Simulation summary

[r2SCAN meta-GGA] Σ33 (441)[1-10] symmetric tilt grain boundary in fcc Cu (remark: a lower structure may exist; may depend on the cell's size): minimum Cu-Cu distance = 2.38 Å